Formula, Symmetry, Functional, Bulk modulus [GPa]
wurtz-stannite Ag2CdGeS4, -, r2SCAN+rVV10, 62
BaSr8CaSi4Se8, Pmn21, r2SCAN meta-GGA, 41
Sr2CrWO6 double perovskite, I4/m, r2SCAN meta-GGA, 183
Y5GaTe4, P-1, r2SCAN+rVV10, 63
NaYOs3Si3, P4/nmm, r2SCAN meta-GGA, 109
MgZn3O4, P-43m, r2SCAN meta-GGA, 143
NaLaTiO4, P4/nmm, r2SCAN meta-GGA, 123
Ta3NbSi2, Cmmm, DFT (PBEsol), 222
Be3WN4, P-43m, r2SCAN+rVV10, 201
Cs2Ni2Cu4P5, I4/mmm, DFT (PBEsol), 52
Ag3CuRh2O6, C2/m, r2SCAN meta-GGA, 156
In2W3O12, Ia-3d, r2SCAN meta-GGA, 43